Formula; Space group; System; Theory; Remark; Result; measured
Ag4In3SnSb4; Pm; -; DFT-PBEsol; -; bulk modulus 70 GPa; -
O9 Si4 Sr1; P6̄c2; -; rigid-ion Morse (force field); -; V/N 12.7 Å³ per atom; -
CuCd2GaS4; I-4; -; DFT-PBEsol; -; frequency of the lowest Γ-point optical mode (negative values denote imaginary frequencies) 60.41 cm⁻¹; -
As1 Li2 Mg2 Sb1; P4mm; -; PET-OMat-S (machine-learned potential); -; E_form -0.54 eV/atom; -
Co1 Ge1 Ta1; P4/nmm; -; hybrid DFT (HSE06); -; V/N 13.8 Å³ per atom; -
BeH2; I-42d; -; DFT (r2SCAN); -; "a-axis length 4.000 Å; lattice parameter c 6.046 Å; ρ 0.757 g cm⁻³; mean distance to the closest neighbouring atom 1.426 Å; shortest H–X distance (X in the first shell) 1.426 Å; first-shell H bond distance (max.) 1.426 Å"; BeH2 (amorphous): density 0.65 g/cm³ (298 K)
GaN; R3m; +1.6% biaxial strain in the (0001) plane; hybrid DFT (HSE06); -; calculated band gap 2.82 eV; unstrained GaN (P63mc): band gap 3.4 eV (bulk)
osmium tetroxide; I4̄2m; -; SCAN+rVV10; -; calculated direct gap Eg,dir 3.552 eV; -
Be1 Cd3 Se2 Te2; Cmm2; -; DFT-PBEsol; -; electron effective mass m* 0.10 m_0; -
Au2 In1; Cmcm; -; MACE-MPA-0 (machine-learned potential); "doubtful: it relaxed to a cell whose proportions differ from the given one's by over 8%; without LO-TO splitting"; top zone-centre optical mode 130 cm⁻¹; -
Ca4 Nb2 O9; P6₃/m; -; DFT (r2SCAN); without LO-TO splitting; top zone-centre optical mode 811 cm⁻¹; -
Al1 Bi1 H1 Rb1; P3m1; -; DFT (LDA); -; V/N 26.0 Å³ per atom; -